Simulation summary

When the reaction [C4H9S]* + CCTBA → [C4H9S]Co2(CO)5(C6H10)* + CO (CCTBA = dicobalt hexacarbonyl tert-butylacetylene) at a full inhibitor layer of butanethiol (bound by BuSH → C4H9S* + ½ H2; 5.6 per nm²) on bare (100) face of TiN (in-plane cell area 1.78 nm²) is calculated with r2SCAN+rVV10 (remark: not checked against measurements; from a constrained structure, not a true saddle; its electronic state is in doubt; the reference layer relaxed to a lower form), the activation barrier from the adsorbed state is 6.25 eV.
When the reaction O-[C4H12NSi]* + HfCp(OMe)3 → O-Hf(C5H5)(OMe)2* + [C4H12NSi]OMe (HfCp(OMe)3 = (cyclopentadienyl)trimethoxohafnium) at a full inhibitor layer of bis(dimethylamino)dimethylsilane (bound by SiMe2(NMe2)2 + H* → SiC4H12N* + C2H7N; 1.7 per nm²) on a-HfO2 with a surface OH coverage of 6.7 per nm² (A = 1.19 nm², P = 10 Pa) is calculated with transition-state theory on r2SCAN+rVV10 (remark: not checked against measurements; a higher saddle may lie on the way; no saddle was found; one patch of a glass that a learned potential made; the products lie above the transition state; with estimated vibrations), the log10 of the net turnover frequency in s⁻¹ at 150 °C, neglecting competing reactions is -6.0, the log10 of the net turnover frequency in s⁻¹ at 250 °C, neglecting competing reactions is -6.0 and the log10 of the net turnover frequency in s⁻¹ at 350 °C, neglecting competing reactions is -6.0.
When the reaction [C8H17O3P]H* + HfCp(NMe2)3 → [C8H17O3P]Hf(C5H5)(NMe2)2* + HNMe2 (HfCp(NMe2)3 = (cyclopentadienyl)tris(dimethylamido)hafnium) at a full inhibitor layer of octylphosphonic acid (bound by OctPO3H2 + OH* → PC8H18O3* + H2O; 4.1 per nm²) on a-SiO2 with a surface OH coverage of 4.1 per nm² (A = 1.45 nm², P = 10 Pa) is calculated with transition-state theory on HSE06-D3(BJ)//r2SCAN+rVV10 (remark: not checked against measurements; from a constrained structure, not a true saddle; one patch of a glass that a learned potential made; the final products' energy is unknown; the slab has a lower form; with estimated vibrations), the log10 of the net turnover frequency in s⁻¹ at 150 °C, neglecting competing reactions is -58.1, the log10 of the net turnover frequency in s⁻¹ at 250 °C, neglecting competing reactions is -48.0 and the log10 of the net turnover frequency in s⁻¹ at 350 °C, neglecting competing reactions is -41.1.